Crystal  Symmetry  System  Functional  Remark  Result
baddeleyite (ZrO2)  -  manganese substitutional on zirconium (Mn(Zr)), in its lowest form at each charge  DD-r²SCAN  the supercell may bias an open shell's anisotropy; not checked against measurements  lowest eigenvalue of the elastic dipole tensor in charge state 0 (positive for lattice expansion) -18.1 eV; intermediate eigenvalue of the elastic dipole tensor in charge state 0 (positive for lattice expansion) -6.7 eV; largest principal value of the elastic dipole tensor in charge state 0 (positive for lattice expansion) -1.5 eV
θ-TaN  P-6m2  Si on Ta's site next to a vacancy of Ta, in the lowest form on its migration path  RPBE  not checked against measurements  minimum principal component of the elastic dipole tensor (positive = expansive) -12.4 eV; intermediate principal elastic dipole component (sign convention: positive = expansive) -7.9 eV; maximum eigenvalue of the elastic dipole tensor Pij (positive = expansive) -7.9 eV
cubic diamond (C)  -  nitrogen substitutional adjacent to a lattice vacancy (N(C)–V(C)), in the lowest form on its migration path  r2SCAN  this method missed its lab check  lowest eigenvalue of the elastic dipole tensor in charge state 0 (positive for lattice expansion) -7.2 eV; intermediate eigenvalue of the elastic dipole tensor in charge state 0 (positive for lattice expansion) 0.2 eV; largest principal value of the elastic dipole tensor in charge state 0 (positive for lattice expansion) 8.3 eV
alpha-quartz SiO2  P3221  Cu on Si's site, in its lowest form at each charge  HSE06  the supercell may bias an open shell's anisotropy; not checked against measurements  lowest eigenvalue of the elastic dipole tensor in charge state -2, with the Fermi level at the VBM (positive for lattice expansion) -0.3 eV; elastic dipole tensor, middle principal component, q = -2, EF at VBM, positive if the defect expands the lattice 0.5 eV; largest elastic dipole eigenvalue at charge -2, Fermi energy at the valence-band maximum (positive if the lattice expands) 7.4 eV
4H-SiC  -  missing carbon atom adjacent to a missing carbon atom (V(C)–V(C)), in its lowest form at each charge  r2SCAN  not checked against measurements  lowest eigenvalue of the elastic dipole tensor in charge state 0 (positive for lattice expansion) -23.3 eV; intermediate eigenvalue of the elastic dipole tensor in charge state 0 (positive for lattice expansion) 4.5 eV; largest principal value of the elastic dipole tensor in charge state 0 (positive for lattice expansion) 11.5 eV
Si  -  arsenic substitutional adjacent to a zinc substitutional (As(Si)–Zn(Si)), in its lowest form at each charge  HSE06  -  lowest eigenvalue of the elastic dipole tensor in charge state 0 (positive for lattice expansion) -1.8 eV; intermediate eigenvalue of the elastic dipole tensor in charge state 0 (positive for lattice expansion) 5.4 eV; largest principal value of the elastic dipole tensor in charge state 0 (positive for lattice expansion) 5.4 eV
CuAu-I ordered InGaAs2  P-4m2  interstitial Ti, an ordered alloy, in the lowest form on its migration path  r2SCAN  a rival form or path lies close; not checked against measurements  lowest eigenvalue of the elastic dipole tensor in charge state +2, with the Fermi level at the VBM (positive for lattice expansion) 2.6 eV; elastic dipole tensor, middle principal component, q = +2, EF at VBM, positive if the defect expands the lattice 7.2 eV; largest elastic dipole eigenvalue at charge +2, Fermi energy at the valence-band maximum (positive if the lattice expands) 9.0 eV
wurtzite AlN  P63mc  Ge on Al's site next to a vacancy of Al, in the lowest form on its migration path  r2SCAN  a rival form or path lies close; not checked against measurements  lowest eigenvalue of the elastic dipole tensor in charge state -2, with the Fermi level at the VBM (positive for lattice expansion) -7.7 eV; elastic dipole tensor, middle principal component, q = -2, EF at VBM, positive if the defect expands the lattice 16.1 eV; largest elastic dipole eigenvalue at charge -2, Fermi energy at the valence-band maximum (positive if the lattice expands) 16.3 eV
c-BN  -  oxygen substitutional on nitrogen adjacent to an oxygen substitutional on nitrogen (O(N)–O(N)), in its lowest form at each charge  HSE06  the pair may not be bound; not checked against measurements  lowest eigenvalue of the elastic dipole tensor in charge state +2, with the Fermi level at the VBM (positive for lattice expansion) 2.9 eV; elastic dipole tensor, middle principal component, q = +2, EF at VBM, positive if the defect expands the lattice 3.3 eV; largest elastic dipole eigenvalue at charge +2, Fermi energy at the valence-band maximum (positive if the lattice expands) 3.9 eV
ordered Hf0.5Zr0.5O2  Pc, #7  missing zirconium atom adjacent to interstitial hydrogen (V(Zr)–H(i)), an ordered alloy, in its lowest form at each charge  r2SCAN  not checked against measurements  lowest eigenvalue of the elastic dipole tensor in charge state -1, with the Fermi level at the VBM (positive for lattice expansion) -3.2 eV; elastic dipole tensor, middle principal component, q = -1, EF at VBM, positive if the defect expands the lattice 6.8 eV; largest elastic dipole eigenvalue at charge -1, Fermi energy at the valence-band maximum (positive if the lattice expands) 14.8 eV
InGaZnO4  P2/m, #10  magnesium substitutional on zinc adjacent to interstitial fluorine (Mg(Zn)–F(i)), with its cations ordered, in its lowest form at each charge  DD-r²SCAN  not checked against measurements  lowest eigenvalue of the elastic dipole tensor in charge state -1, with the Fermi level at the VBM (positive for lattice expansion) 0.9 eV; elastic dipole tensor, middle principal component, q = -1, EF at VBM, positive if the defect expands the lattice 10.3 eV; largest elastic dipole eigenvalue at charge -1, Fermi energy at the valence-band maximum (positive if the lattice expands) 13.4 eV
α-Al2O3  R-3c  Li on Al's site, in its lowest form at each charge  HSE06  not checked against measurements  lowest eigenvalue of the elastic dipole tensor in charge state 0 (positive for lattice expansion) -2.5 eV; intermediate eigenvalue of the elastic dipole tensor in charge state 0 (positive for lattice expansion) 7.4 eV; largest principal value of the elastic dipole tensor in charge state 0 (positive for lattice expansion) 14.0 eV
rhombohedral perovskite LaAlO3  -  interstitial sodium (Na(i)), in the lowest form on its migration path  HSE06  rough, as the host's stress is far from linear; not checked against measurements  lowest eigenvalue of the elastic dipole tensor in charge state +1, with the Fermi level at the VBM (positive for lattice expansion) 12.6 eV; elastic dipole tensor, middle principal component, q = +1, EF at VBM, positive if the defect expands the lattice 17.5 eV; largest elastic dipole eigenvalue at charge +1, Fermi energy at the valence-band maximum (positive if the lattice expands) 29.7 eV
monoclinic HfO2  -  nitrogen substitutional on oxygen adjacent to interstitial lithium (N(O)–Li(i)), in its lowest form at each charge  DD-r²SCAN  the pair may not be bound; the supercell may bias an open shell's anisotropy; not checked against measurements  lowest eigenvalue of the elastic dipole tensor in charge state +3, with the Fermi level at the VBM (positive for lattice expansion) 2.1 eV; elastic dipole tensor, middle principal component, q = +3, EF at VBM, positive if the defect expands the lattice 7.2 eV; largest elastic dipole eigenvalue at charge +3, Fermi energy at the valence-band maximum (positive if the lattice expands) 12.5 eV
cubic Y2O3  Ia-3, #206  missing oxygen atom (V(O)), in its lowest form at each charge  HSE06  not checked against measurements  lowest eigenvalue of the elastic dipole tensor in charge state +2, with the Fermi level at the VBM (positive for lattice expansion) 1.0 eV; elastic dipole tensor, middle principal component, q = +2, EF at VBM, positive if the defect expands the lattice 3.2 eV; largest elastic dipole eigenvalue at charge +2, Fermi energy at the valence-band maximum (positive if the lattice expands) 5.1 eV
zinc-blende GaAs  F-43m  B on Ga's site next to a vacancy of Ga, in the lowest form on its migration path  r2SCAN  this method missed its lab check  lowest eigenvalue of the elastic dipole tensor in charge state -3, with the Fermi level at the VBM (positive for lattice expansion) -16.0 eV; elastic dipole tensor, middle principal component, q = -3, EF at VBM, positive if the defect expands the lattice -15.4 eV; largest elastic dipole eigenvalue at charge -3, Fermi energy at the valence-band maximum (positive if the lattice expands) -13.2 eV
sinoite (Si2N2O)  -  carbon substitutional on nitrogen (C(N)), in its lowest form at each charge  DD-r²SCAN  not checked against measurements  lowest eigenvalue of the elastic dipole tensor in charge state +1, with the Fermi level at the VBM (positive for lattice expansion) -0.9 eV; elastic dipole tensor, middle principal component, q = +1, EF at VBM, positive if the defect expands the lattice 1.4 eV; largest elastic dipole eigenvalue at charge +1, Fermi energy at the valence-band maximum (positive if the lattice expands) 5.6 eV
C54-TiSi2  -  lithium substitutional on titanium (Li(Ti))  RPBE  not checked against measurements  minimum principal component of the elastic dipole tensor (positive = expansive) -1.9 eV; intermediate principal elastic dipole component (sign convention: positive = expansive) 0.9 eV; maximum eigenvalue of the elastic dipole tensor Pij (positive = expansive) 3.7 eV
sphalerite (ZnS)  -  missing zinc atom adjacent to interstitial hydrogen (V(Zn)–H(i)), in its lowest form at each charge  r2SCAN  not checked against measurements  lowest eigenvalue of the elastic dipole tensor in charge state -1, with the Fermi level at the VBM (positive for lattice expansion) -3.9 eV; elastic dipole tensor, middle principal component, q = -1, EF at VBM, positive if the defect expands the lattice -1.8 eV; largest elastic dipole eigenvalue at charge -1, Fermi energy at the valence-band maximum (positive if the lattice expands) -1.8 eV
β-Si3N4  P63/m  Cd on Si's site, in its lowest form at each charge  HSE06  the spin is unsure; the supercell may bias an open shell's anisotropy; not checked against measurements  lowest eigenvalue of the elastic dipole tensor in charge state 0 (positive for lattice expansion) 17.6 eV; intermediate eigenvalue of the elastic dipole tensor in charge state 0 (positive for lattice expansion) 26.1 eV; largest principal value of the elastic dipole tensor in charge state 0 (positive for lattice expansion) 31.6 eV
MnP-type NiSi  Pnma  Au on Ni's site  r2SCAN  not checked against measurements  minimum principal component of the elastic dipole tensor (positive = expansive) 9.2 eV; intermediate principal elastic dipole component (sign convention: positive = expansive) 12.0 eV; maximum eigenvalue of the elastic dipole tensor Pij (positive = expansive) 12.4 eV
β-Ga2O3  -  germanium substitutional on gallium adjacent to a missing gallium atom (Ge(Ga)–V(Ga)), in its lowest form at each charge  HSE06  the supercell may bias an open shell's anisotropy; not checked against measurements  lowest eigenvalue of the elastic dipole tensor in charge state 0 (positive for lattice expansion) -18.5 eV; intermediate eigenvalue of the elastic dipole tensor in charge state 0 (positive for lattice expansion) -6.0 eV; largest principal value of the elastic dipole tensor in charge state 0 (positive for lattice expansion) 3.2 eV
GaN  -  boron substitutional on gallium adjacent to an oxygen substitutional on nitrogen (B(Ga)–O(N)), in its lowest form at each charge  DD-r²SCAN  not checked against measurements  lowest eigenvalue of the elastic dipole tensor in charge state +1, with the Fermi level at the VBM (positive for lattice expansion) -18.1 eV; elastic dipole tensor, middle principal component, q = +1, EF at VBM, positive if the defect expands the lattice -13.8 eV; largest elastic dipole eigenvalue at charge +1, Fermi energy at the valence-band maximum (positive if the lattice expands) -0.6 eV
wurtzite ZnO  P63mc  N on O's site next to N on O's site, in its lowest form at each charge  DD-r²SCAN  not checked against measurements  lowest eigenvalue of the elastic dipole tensor in charge state +2, with the Fermi level at the VBM (positive for lattice expansion) 10.5 eV; elastic dipole tensor, middle principal component, q = +2, EF at VBM, positive if the defect expands the lattice 13.3 eV; largest elastic dipole eigenvalue at charge +2, Fermi energy at the valence-band maximum (positive if the lattice expands) 14.3 eV